DFT results

indium gallium oxide (amorphous, 3 In per 1 Ga), O atom (bonded to 4 In; 2.92 Å from the defect) (the higher in coupling of 2 such) at an O vacancy holding two H (charge +2; as one H on metal and a hydroxyl; the missing O was bonded to 3 In; nearest metals In at 1.8 Å, In at 2.2 Å, In at 2.3 Å, In at 3.7 Å and In at 3.7 Å)
functional: r2SCAN
remark: such values missed their lab check; a learned potential made the glass
nuclear quadrupole coupling constant C_Q of ¹⁷O: 3.50 MHz
EFG tensor asymmetry: 0.25

aqueous cleavage of the Si-N bond of SiCl(OH)2-NHSiH3 (a cluster model of nitride with leftover Cl) by acid hydrolysis with H3O⁺, microsolvated by 3 extra waters, 1 mol/L etchant, associative route
functional: DLPNO-CCSD(T)/CBS//B3LYP-D4 plus ωB97M-V/SMD solvation
remark: this method missed its lab check; the change with temperature is unreliable; ωB97M-V's Si-N barriers are far below those from measured etch rates
log10 of the Eyring rate constant per bond (s⁻¹) at 80 °C and 1 M etchant: 2.9
log10 of the Eyring rate constant per bond (s⁻¹) at 160 °C and 1 M etchant: 3.0

bare (111) surface of cubic bixbyite Y2O3, O atom (in ClMoO2; bonded to Mo, and to Y of the surface) of reacted MoO2Cl2 (split into ClMoO2 (on O and Y) and Cl (on Y)), adsorbate coverage of 0.52 per nm²
functional: PBEsol ΔSCF on r2SCAN+rVV10 geometries
remark: not checked against measurements; other products may be lower; less sure, as electrons probably drifted into a level that the hole pulls down
O 1s BE shift (reference: O attached to Mo in MoO2Cl2 vapor): -3.49 eV

beta-Ga2O3 (C2/m), C migration by the vacancy mechanism, path: the lowest for long-range travel along one line, on O's site, paired with a vacancy of O, charge 0
functional: r2SCAN
remark: a rival form or path lies close; not checked against measurements
migration volume (positive if pressure raises the barrier): -9.2 Å^3
∂Em/∂ε_biax in the (001) plane, tensile strain positive: 358 meV/%
dE_m/dε (uniaxial stress ∥ [100], tensile ε > 0): 293 meV/%

N on O's site with added H near the interface of amorphous HfO2 on amorphous InGa3Zn2O8, 6.4 Å into the amorphous InGa3Zn2O8 from interface 1
functional: HISS
remark: one site in one model; the passivant doesn't stay bonded at the defect; not checked against measurements
energy change on passivation, atoms exchanged with H2 molecules, Fermi level at midgap of amorphous InGa3Zn2O8 (negative if exothermic): -2.59 eV

a-SiO2 surface, OH coverage 4.1 nm⁻², reaction O-H* + SiMe3(NMe2) → O-SiMe3* + HNMe2 (first ligand exchange), 1.45 nm² supercell
functional: ωB97M-V//r2SCAN+rVV10 with a CCSD(T) cluster correction
remark: r2SCAN+rVV10 missed its lab check on barriers; a barrierless path may exist; a higher saddle may lie on the way; one patch of a glass that a learned potential made; the saddle covers only a later part of the step
forward barrier from the beginning of the reaction path: 0.69 eV
ETS − E(separated reactants): -0.66 eV
energy barrier of the reverse surface reaction, from adsorbed products: 0.88 eV
energetic span δE, max(Ej − Ei) with state j after state i, desorption included: 0.69 eV

4H-SiC, substitutional Nb on the C site, 4H phase, Nb displaced from the quasi-cubic C site on relaxation, +1 charge state, 1×10²⁰ defects per cm³, without phonon-electron scattering, isotropic average
functional: r2SCAN + T-matrix and Boltzmann transport
remark: this method missed its lab check on dopants that give free carriers; the defect's scattering is probably a little low
lattice thermal conductivity κL at 300 K including only the force-constant perturbation of the defect: 203 W m⁻¹ K⁻¹

[Au(NH3)2(OH)(H2O)]2+ (solvent: water), square planar, S = 0
functional: B3LYP-D4/C-PCM with no outer waters
maximum harmonic vibrational wavenumber: 3740 cm^-1

non-crystalline InGaZnO4, In atom (bonded to 5 O; to 6 O without the defect; 2.40 Å from the defect) at an O vacancy (charge 0; the missing O was bonded to 2 In and 2 Zn; nearest metals In at 1.7 Å, Zn at 1.8 Å, In at 2.4 Å, Ga at 3.0 Å and Zn at 3.5 Å)
functional: HSE06 on r2SCAN geometries
remark: such values missed their lab check, which had only other elements; a learned potential made the glass; includes a lasting rearrangement of the glass
¹¹⁵In quadrupole coupling C_Q (eQV_zz/h): 204 MHz

SiO2/Si(001), Si dangling bond (backed by three Si, a model of the Pb1 centre) near the interface, 0.6 Å into the Si from interface 2, total charge +1, reaction: Si-H → bare Si + H in a nearby bond
functional: HISS
remark: one path at one site in one model; the same calculation in HSE06 missed its lab check
energy of the transition state relative to the neutral passivated site alone and a hole at the valence edge of Si: 2.42 eV
energy of the final state relative to the neutral passivated site alone and a hole at the valence edge of Si: 1.61 eV

Si2Cl6 adsorbed on amorphous Al2O3 with 7.2 F per nm², coverage 0.90 per nm², intact
functional: RPBE-D3//r2SCAN+rVV10
remark: not checked against measurements; one small patch, and a learned potential made the glass; the surface is metastable, as it has a lower form
electronic adsorption energy ΔE_ads, exothermic negative: -0.65 eV

MoOI on O-precovered Mo(110) (10.7 O/nm²), supercell area of 1.12 nm²
functional: r2SCAN+rVV10//rev-vdW-DF2
remark: the same calculation in rev-vdW-DF2 missed its lab check on clean surfaces; the layer rearranges into a higher form than its reference, and a lower one may exist; the layer has a lower arrangement that the search missed
adsorbate binding energy (negative = attractive): -4.80 eV
change in E_ads with respect to the pristine surface (positive = less strongly bound): 1.82 eV

polar orthorhombic (Pca21) HfO2 with Sc on 12.5% of the cation sites and Ta on 12.5% of the cation sites, all stresses relaxed to zero, one SQS model Hf24Sc4Ta4O64, homogeneous (not domain-wall) switching with polar and spacer layers swapped
functional: PBEsol
remark: the same calculation in r2SCAN+rVV10 missed its lab check; real films switch at far lower fields
ideal coercive field from the steepest point of the switching energy profile, forward: 17.2 MV/cm
theoretical intrinsic coercivity from the steepest slope of the polarization-reversal path, backward: 15.0 MV/cm

La/Al co-doped SrTiO3 perovskite (1 La replacing Sr and 1 Al replacing Ti per 4 f.u.), (110) epilayer, +2% biaxial strain, most stable atomic arrangement identified, sp. gr. P1
functional: DD-PBE0 on r2SCAN+rVV10 geometries
remark: not checked against measurements; for one orientation of the dopants
computed VBM–CBM gap: 3.57 eV

polar orthorhombic (Pca21) Hf0.5Zr0.5O2 with Mg on 3.12% of the cation sites and compensating vacancies on 1.56% of the O sites, (111) film at -3% biaxial strain, one quasi-random Zr16Hf15MgO63 cell, lowest unconstrained path found for polarization reversal in 32 formula units
functional: r2SCAN
remark: not checked against measurements; the path passes a structure below both polar states
polarisation switching barrier: 18.5 meV per formula unit

yttrium-doped tetragonal Hf0.5Zr0.5O2 (space group P42/nmc) with Y on 6.25% of its cation sites and compensating vacancies on 1.56% of its O sites, coherent with the (111) plane of the polar phase at -1% biaxial strain, in its own most stable orientation, one SQS supercell (Hf15Zr15Y2O63)
functional: HSE06 on r2SCAN+rVV10 geometries
remark: not checked against measurements; the tetragonal cell is distorted, and is tetragonal only on average
computed VBM–CBM gap (counting any defect levels): 5.81 eV

CHC(C)O* → CC(C)O* + H* on Ru(10-15)
functional: optB88-vdW//rev-vdW-DF2
remark: not checked against measurements
ΔEr (each adsorbed species calculated separately): 0.08 eV

isolated Hf atom on defective free-standing ML 1T-PtS2 (one V_S, upper S sublayer), at the top of the penetration barrier
functional: r2SCAN+rVV10
sheet deformation energy: 1.78 eV

gaseous FeH(CO)4, name: tetracarbonylhydridoiron
functional: ωB97X-D3(BJ)
maximum bond angle θ(C-Fe-H): 172 degrees

reactant complex of the gas-phase oxidative addition Ru(cymene) + SiH2Cl2 → RuH(SiHCl2)(cymene), triplet; cymene: p-cymene
functional: r2SCAN-D4//ωB97X-D3(BJ) (ωB97X-V for some structures)
remark: not checked against measurements
ΔH_298 with respect to the isolated reactants: -18.6 kJ/mol

CrB4 (Immm), r2SCAN structure, axes a < b < c
functional: PBEsol + Boltzmann transport with a constant mean free path
remark: the same calculation in r2SCAN missed its lab check; the lattice has imaginary phonons at 295 K in one or more functionals; so anisotropic that a polycrystal's value can lie far from the mean
apparent carrier concentration from the magnitude of the mean Hall coefficient at 295 K: 1.19 ×10²² cm⁻³
Hall mobility per nm of mean free path at 295 K: 1.56 cm²/Vs

bare W(110) surface, C atom (bonded to H and 2 C, and to 2 W of the surface; one of 2 alike) of intact adsorbed aniline, adsorbate coverage of 0.88 per nm²
functional: RPBE ΔSCF on r2SCAN+rVV10 geometries
remark: its lab check passed, but had no case like this
carbon 1s electron binding energy below the Fermi level after calibration against a single experimental peak: 284.59 eV

indium zinc oxide (amorphous, 1 In per 1 Zn), O atom (bonded to 4 In; 3.59 Å from the defect) at interstitial H (charge +1; as a hydroxyl; nearest metals In at 2.6 Å, In at 2.6 Å, In at 2.7 Å, In at 2.8 Å and In at 2.8 Å)
functional: r2SCAN
remark: not checked against measurements; a learned potential made the glass; includes a lasting rearrangement of the glass; without the cell's charged background, about 0.2 eV higher per unit of positive charge; with the core hole its sign may differ
O 1s binding energy shift in the initial-state approximation, relative to the O mean in the pristine film: -0.02 eV
change in the atom's initial-state O 1s binding energy on introducing the defect: 0.14 eV

pristine Cu(111), reaction [CH3S]* + HfCl4 → Cl* + [CH3S]HfCl3 at a full inhibitor layer of methanethiol (bound by MeSH → CH3S* + ½ H2; 6.1 per nm²), 1.48 nm² supercell, gas pressure 10 Pa
functional: transition-state theory on optB88-vdW//r2SCAN+rVV10
remark: not checked against measurements; from a constrained structure, not a true saddle; with estimated vibrations
activation energy of the reaction from the adsorbed state, from the local Arrhenius slope at 250 °C: 0.60 eV
log10 k_fwd (k_fwd in s⁻¹, adsorbed reactant) at 250 °C: 7.4
decadic logarithm of the reaction probability per incident molecule at 250 °C: -6.4

interstitial O in amorphous In-Ga-Zn oxide (In:Ga:Zn = 2:3:1), at a site where it rests at charge 0 as a peroxide ion, with O bonded to In at 2.12 Å, In at 2.19 Å, and O bonded to Ga at 2.00 Å, Ga at 2.03 Å
functional: DD-PBE0
remark: a learned potential made the glass; not checked against measurements, and a related check on crystals missed; a single hole may be bound too weakly; one site in one model
transition level ε(1-/0) measured down from the CBM: 1.35 eV
transition level ε(2-/1-) measured down from the CBM: 1.95 eV
acceptor ionization energy (1-/0): 2.39 eV
transition level ε(2-/1-) measured from the VBM: 1.79 eV

the gas-phase dissociation InHI2 → InHI + I
functional: r2SCAN-D4//ωB97X-D3(BJ)
remark: not checked against measurements
bond dissociation energy at 0 K: 2.74 eV

an O vacancy near the interface of Al2O3 on Al0.25Ga0.75N(0001), 1.1 Å into the amorphous Al2O3 from interface 2, the N face, (000-1), of Al0.25Ga0.75N against Al2O3
functional: HSE06
remark: one site in one model; a metastable level; a nearby site is lower; a lower state of another sort isn't counted; the defect moves or rebonds away from this site; a lower structure may be missing; this method missed its lab check
+2/+1 trap level above the Al0.25Ga0.75N valence band edge: 1.93 eV

Nb (Im-3m), vacancy-mediated migration of Ru, substitutional on the Nb site, paired with V_Nb
functional: RPBE on r2SCAN geometries
remark: not checked against measurements
migration energy for three-dimensional diffusion: 1.59 eV
highest saddle-point energy for solute jumps, relative to the most stable solute–vacancy pair: 1.59 eV
impurity–vacancy binding energy (positive if attractive): 0.21 eV

gas-phase dissociative ionization e⁻ + GaMe2(NHMe) → GaMe(NHMe)⁺ + CH3 + 2 e⁻
functional: PBE0-D3(BJ)//ωB97X-D3(BJ)
remark: not checked against measurements
0 K thermochemical limit for the reaction: 9.34 eV

0°-aligned HfSe2-on-ZrSe2 heterobilayer with AbC-BcA stacking order, stacking notation starts at the bottom, capitals mark anions, common in-plane lattice imposed on the layers
functional: r2SCAN+rVV10
remark: not checked against measurements
valence band maximum at the Γ point with respect to the top-surface vacuum level: -5.904 eV
layer-projected weight of the valence band maximum (VBM) on layer 1 from the bottom: 73 %
layer-projected weight of the valence band maximum (VBM) on layer 2 from the bottom: 27 %
E_CBM at M w.r.t. the vacuum above the top surface: -5.200 eV
projected weight of the lowest-energy conduction band state on layer 1 from the bottom: 88 %
projected weight of the lowest-energy conduction band state on layer 2 from the bottom: 12 %

SiClF3* -> SiF3* + Cl* on PtSi(011) with Si termination, in the b < a < c setting
functional: RPBE//rev-vdW-DF2
remark: not checked against measurements
ΔEr (each adsorbed species calculated separately): -1.22 eV

aqueous Si–N bond cleavage by HF and H3O⁺ at a Si(NH2)-NH corner site of the Si4(NH)6 cage model of silicon nitride (other corners H-terminated), 3 additional explicit water molecules, 1 M preassociated etchant, direct pathway without adduct formation
functional: ωB97M-V/SMD//B3LYP-D4
remark: this method missed its lab check
complexation free energy at 25 °C (reactant complex minus separated reactants): -29.5 kJ/mol
Gibbs free energy of the transition state (Si–F formation, Si–N cleavage, 2 H transfers) relative to the separated reactants at 25 °C: -16.0 kJ/mol
ΔG of the product complex vs. separated reactants (25 °C): -184.6 kJ/mol